[r2SCAN+rVV10] (101) surface of α-cristobalite SiO2 with 4.9 Q³ silanols/nm², band of the O-H stretch of OH bonded to Hf and Si (one mode per cell) at the reacting site before the step Hf-O-H* + Hf(NMe2)4 → Hf-O-Hf(NMe2)3* + HNMe2 (earlier: HfCl4 binds at O-H and loses Cl as HCl, then H2O replaces the grafted group's Cl with OH, releasing HCl (three times)), 1.6 nm² cell (remark: such values missed their lab check in r2SCAN+rVV10): ν̃_harm = 3693 cm-1, fundamental frequency in the Morse oscillator model = 3501 cm-1, harmonic freq. (deuterated, H → D) = 2688 cm-1